First-principles data

| Compound | Functional | Remark | Result |
|---|---|---|---|
| Na(100) on a NdSe(100) substrate | r2SCAN+rVV10 | - | ideal work of separation 0.584 J/m^2; shortest film–substrate distance 2.84 Å; contact potential difference (CPD) 0.0483 eV |
| P-3m1 PtS2(0001) on I41/a ZrGeO4(112) | r2SCAN+rVV10 | - | ideal work of separation 0.512 J/m^2; shortest film–substrate distance 2.76 Å; interface dipole Δ -0.487 eV |
| Zr2Ni(101) on a NiSb2(010) substrate | r2SCAN+rVV10 | - | ideal work of separation 3.00 J/m^2; shortest film–substrate distance 2.52 Å; contact potential difference (CPD) -1.11 eV |
| TmTl(110) on an Al(111) substrate | r2SCAN+rVV10 | - | ideal work of separation 1.82 J/m^2; shortest film–substrate distance 2.80 Å; contact potential difference (CPD) -0.239 eV |
| P63/mmc Nb4AlC3(0001) on I-43d Y2C3(100), fit 2 | r2SCAN+rVV10 | - | ideal work of separation 2.73 J/m^2; shortest film–substrate distance 2.11 Å; contact potential difference (CPD) 0.871 eV |
| MoP(0001) on a CaIn2P2(0001) substrate | r2SCAN+rVV10 | this method failed a lab check: work of separation | ideal work of separation 2.62 J/m^2 |
| Pt(001) in contact with HfO2(001) (tetragonal zirconia structure) | r2SCAN+rVV10 | this method failed a lab check: a work of adhesion's change between two substrates | ideal work of separation 1.31 J/m^2; adhesion work (no more than twice the surface energy of the metal) 1.31 J/m^2; equilibrium wetting angle θ_eq 118 degrees |
| Rh2O3(100) on a ScAl3N4(010) [wurtzite (11-20)] substrate | r2SCAN+rVV10 | - | ideal work of separation 3.59 J/m^2; shortest film–substrate distance 1.86 Å; interface dipole Δ 0.765 eV |
| Pnma IrSi(101) on Pmmn TaNi3(001) | r2SCAN+rVV10 | - | ideal work of separation 4.00 J/m^2; shortest film–substrate distance 2.10 Å; contact potential difference (CPD) 0.152 eV |
| ScAlN2(110) [wurtzite (10-10)] on an InGaP2(100) [zincblende (110)] substrate | r2SCAN+rVV10 | - | ideal work of separation 1.26 J/m^2; shortest film–substrate distance 1.75 Å; interface dipole Δ -1.61 eV |
| Fd-3m La2Hf2O7(110) on F-43m YNiSb(110) | r2SCAN+rVV10 | - | ideal work of separation 0.942 J/m^2; shortest film–substrate distance 1.99 Å; interface dipole Δ -0.989 eV |
| ScB2(10-11) on an AlAs(110) substrate | r2SCAN+rVV10 | this method failed a lab check: work of separation | ideal work of separation 1.69 J/m^2 |
| MoSe2(0001) on a Ge(100) substrate | r2SCAN+rVV10 | - | ideal work of separation 0.472 J/m^2; shortest film–substrate distance 2.76 Å; interface dipole Δ 0.0653 eV |
| Cmcm LaRh(010) on Pbam Ca2SnO4(010) | r2SCAN+rVV10 | this method failed a lab check: work of separation | ideal work of separation 2.22 J/m^2 |
| ZrSiO4(110) on a SeO2(100) substrate | r2SCAN+rVV10 | - | ideal work of separation 0.444 J/m^2; shortest film–substrate distance 2.37 Å; interface dipole Δ 0.756 eV |
| ErMg(110) on a Cu2GeS3(010) substrate | r2SCAN+rVV10 | this method failed a lab check: work of separation | ideal work of separation 2.70 J/m^2 |
| Bi2Te2Se(0001) on a Si(100) substrate, fit 4 | r2SCAN+rVV10 | - | ideal work of separation 0.632 J/m^2; shortest film–substrate distance 2.62 Å; interface dipole Δ -0.132 eV |
| Im-3m Li(100) on Pnma Pt2Ge3(201) | r2SCAN+rVV10 | - | ideal work of separation 2.22 J/m^2; shortest film–substrate distance 2.44 Å; contact potential difference (CPD) -1.66 eV |
| Au(111) on a Cu(100) substrate, fit 3 | r2SCAN+rVV10 | - | ideal work of separation 3.06 J/m^2; shortest film–substrate distance 2.58 Å; contact potential difference (CPD) 0.602 eV |
| Ag(100) on a NaMgAs(001) substrate | r2SCAN+rVV10 | this method failed a lab check: work of separation | ideal work of separation 0.647 J/m^2 |
| Fm-3m Pd(100) on I41/amd TiO2(112) | r2SCAN+rVV10 | this method failed a lab check: work of separation | ideal work of separation 1.03 J/m^2 |
| Nb(110) on a B6P(01-12) substrate | r2SCAN+rVV10 | this method failed a lab check: work of separation | ideal work of separation 4.23 J/m^2 |
| R-3m NaErS2(10-14) on Fm-3m SnTe(100), fit 2 | r2SCAN+rVV10 | - | ideal work of separation 0.413 J/m^2; shortest film–substrate distance 2.73 Å; interface dipole Δ -0.242 eV |
| CoAl(110) in contact with Mo2C(111) (ζ-Fe2N type) | r2SCAN+rVV10 | - | ideal work of separation 3.30 J/m^2; adhesion work (no more than twice the surface energy of the metal) 3.30 J/m^2; equilibrium wetting angle θ_eq 76.6 degrees; interfacial separation 1.70 Å |